{"compound": "monoclinic Bi2Sn4Se7", "space_group": "#12", "method": "HSE06 + SOC", "undoped Seebeck coefficient along the second-best conducting direction at 300 K [μV/K]": -55}
{"compound": "rhombohedral Ba2NH", "space_group": "#166", "system": "yttrium substitutional on barium (Y_Ba), at the defect's most favorable μ limit", "method": "r²SCAN with HSE06 band edges", "remark": "further charges may be stable", "defect formation energy at mid-gap [eV]": 0.35}
{"compound": "ScMgIr4", "space_group": "F-43m", "method": "DFT-r2SCAN", "Vzz(Ir) [×10²¹ V/m²]": -20.7, "electric field gradient asymmetry η at the iridium nucleus": 0.00, "magnitude of CQ(Ir) [MHz]": 409, "highest-frequency Ir NQR line [MHz]": 205}
{"compound": "cubic NbCoRuIn", "space_group": "#216", "method": "r²SCAN + SOC", "magnetocrystalline anisotropy K [MJ/m³]": -0.23, "magnetic anisotropy ΔE [meV per magnetic atom]": -0.088}
{"compound": "PbSe(100) deposited on NiO(100)", "method": "r²SCAN+rVV10 with HSE06 band edges", "remark": "this method missed its lab check", "band offset CBM(film) − CBM(substrate) [eV]": -3.28}
{"compound": "monoclinic V4CrGa", "space_group": "#12", "method": "r²SCAN + SOC", "Cr orbital moment for magnetization along [1 0 −3] [Bohr magnetons]": -0.010, "Cr orbital moment for magnetization along the b axis [Bohr magnetons]": -0.013}
{"compound": "orthorhombic Mg6Rh5Au", "space_group": "#65", "system": "197Au Mössbauer effect", "method": "DFT-r2SCAN", "gold quadrupole splitting Δ [mm/s]": -0.32, "Vzz(Au) [×10²¹ V/m²]": -2.82, "electric field gradient asymmetry η at the gold nucleus": 0.69}
{"compound": "Rb2OsBr4Cl2", "space_group": "C2/m", "method": "r²SCAN+rVV10", "Vzz(Os) [×10²¹ V/m²]": 23.0, "electric field gradient asymmetry η at the osmium nucleus": 0.22}
{"compound": "monoclinic Ba12Pt2Au5", "space_group": "#12", "method": "DFT-r2SCAN", "Vzz(Pt) [×10²¹ V/m²]": 5.00, "electric field gradient asymmetry η at the platinum nucleus": 0.26}
{"compound": "tetragonal Cu5Au4", "space_group": "#139", "method": "DFT-r2SCAN", "Vzz(Au) [×10²¹ V/m²]": 2.22, "electric field gradient asymmetry η at the gold nucleus": 0.02, "magnitude of CQ(Au) [MHz]": 29.4, "highest-frequency Au NQR line [MHz]": 14.7}
{"compound": "orthorhombic LaAlO3", "space_group": "#63", "system": "samarium substitutional on lanthanum (Sm_La), crystallographic site 8e at (0.33, 0, 0), synthesis conditions most favoring the defect", "method": "r²SCAN with HSE06 band edges", "energy of formation for net charge +1 with the electron chemical potential at the VBM [eV]": -0.42, "energy of formation for net charge 0 with the electron chemical potential at the VBM [eV]": 0.47}
{"compound": "monoclinic MgCu2Au2", "space_group": "#12", "system": "197Au Mössbauer effect", "method": "DFT-r2SCAN", "gold quadrupole splitting Δ [mm/s]": -0.82, "Vzz(Au) [×10²¹ V/m²]": -7.47, "electric field gradient asymmetry η at the gold nucleus": 0.47}
{"compound": "Fe4Ir2AlSi", "space_group": "P-4m2", "method": "r²SCAN + SOC", "magnetocrystalline anisotropy K [MJ/m³]": 0.013, "magnetic anisotropy ΔE [meV per magnetic atom]": 0.0021}
{"compound": "KAuPuSe3", "space_group": "Cmcm", "method": "r²SCAN+rVV10 shifted to the HSE06 gap", "α_dir(589 nm) [per μm]": 14}
{"compound": "Zr(0001) on Ga2S3(010)", "method": "r²SCAN+rVV10", "remark": "this method failed a lab check: work of separation", "work of separation [J/m2]": 2.63}
{"compound": "Ba3(BO3)As", "space_group": "P63/mmc", "system": "holes", "method": "r²SCAN + SOC", "(PF/τ)_max (900 K) [×10¹⁰ W/(m K² s)]": 47}
{"compound": "ScCo2IrB", "space_group": "P4/mmm", "system": "193Ir Mössbauer spectrum", "method": "DFT-r2SCAN", "iridium quadrupole splitting Δ [mm/s]": -3.95, "Vzz(Ir) [×10²¹ V/m²]": -25.6, "electric field gradient asymmetry η at the iridium nucleus": 0.00}
{"compound": "monoclinic Ba2BiSbO6", "system": "lanthanum substitutional on barium (La_Ba), at the defect's most favorable μ limit", "method": "r²SCAN with HSE06 band edges", "energy of formation for net charge +1 with the electron chemical potential at the VBM [eV]": -0.61, "energy of formation for net charge -1 with the electron chemical potential at the VBM [eV]": 4.43}
{"compound": "monoclinic Pt2GaBi", "space_group": "#11", "method": "DFT-r2SCAN", "Vzz(Pt) [×10²¹ V/m²]": -16.8, "electric field gradient asymmetry η at the platinum nucleus": 0.30}
{"compound": "rhombohedral SrNi2Rh", "space_group": "#166", "method": "DFT-r2SCAN", "daylight transmittance of a 10 nm film [%]": 28}
{"compound": "rhombohedral Na4Sc3PaSe8", "space_group": "#166", "method": "DFT-r2SCAN", "average Bader volume of Na [Å3]": 9.5, "average Bader volume of Sc [Å3]": 11.3, "average Bader volume of Pa [Å3]": 21.2, "average Bader volume of Se [Å3]": 36.2}
{"compound": "NbAs(001) contact to Cu3TaSe4(100)", "method": "r²SCAN+rVV10 with HSE06 band edges", "remark": "this method failed a lab check: a barrier's change between two metals on one substrate", "n-type barrier height [eV]": 0.65, "p-type barrier height [eV]": 1.75}
{"compound": "tetragonal LiCoAs", "space_group": "#129", "method": "r²SCAN + SOC", "magnetic anisotropy ΔE [meV per magnetic atom]": 0.18}
{"compound": "La3Au2Zn2Ge4", "space_group": "Immm", "system": "197Au Mössbauer spectrum", "method": "DFT-r2SCAN", "gold quadrupole splitting Δ [mm/s]": 2.83, "Vzz(Au) [×10²¹ V/m²]": 26.4, "electric field gradient asymmetry η at the gold nucleus": 0.28}
{"compound": "triclinic C12H21N2NaS", "space_group": "#2", "system": "free holes", "method": "HSE06 + SOC", "remark": "The holes are so heavy that they may hop rather than move in bands, which the calculation assumes", "(PF/τ)_max (300 K) [×10¹⁰ W/(m K² s)]": 3.0, "(PF/τ)_max (600 K) [×10¹⁰ W/(m K² s)]": 2.1, "(PF/τ)_max (900 K) [×10¹⁰ W/(m K² s)]": 2.0}
{"compound": "trigonal Cs2PtC2", "space_group": "#164", "method": "r²SCAN shifted to the HSE06 gap", "real refractive index (589 nm)": 3.72}
{"compound": "Ba2PbB6O12", "space_group": "R-3c", "system": "at 300 K", "method": "DFT-r2SCAN", "phonon frequency below which 50% of the heat is carried [cm⁻¹]": 37, "phonon frequency below which 90% of the heat is carried [cm⁻¹]": 103}
{"compound": "CsAuPuTe3", "space_group": "P21/m", "method": "r²SCAN+rVV10", "average partial charge on cesium by Bader partitioning [e]": 0.77, "average partial charge on gold by Bader partitioning [e]": -0.37, "average partial charge on plutonium by Bader partitioning [e]": 1.61, "average partial charge on tellurium by Bader partitioning [e]": -0.67}
{"compound": "tetragonal BaIrGe", "space_group": "#129", "method": "r²SCAN+rVV10", "Ir–Ge nearest-neighbor distance [angstrom]": 2.47, "Ba–Ge nearest-neighbor distance [angstrom]": 3.33}
{"compound": "Mo2SbO8", "space_group": "C2/m", "method": "DFT-HSE06", "magnitude of the largest Mo magnetic moment within atomic spheres [Bohr magnetons]": 0.20}
{"compound": "CoRh6Zn", "space_group": "C2/m", "method": "r²SCAN + SOC", "magnetocrystalline anisotropy K [MJ/m³]": 0.17, "magnetic anisotropy ΔE [meV per magnetic atom]": 0.11}
{"compound": "SnNb2O6", "space_group": "C2/c", "system": "Nb on Sn's site", "method": "r²SCAN with HSE06 band edges", "remark": "further charges may be stable", "(+3/+2) charge transition level above the VBM [eV]": 1.35, "(+3/+2) charge transition level below the CBM [eV]": 1.16, "(+2/+1) charge transition level above the VBM [eV]": 1.77, "(+2/+1) charge transition level below the CBM [eV]": 0.74}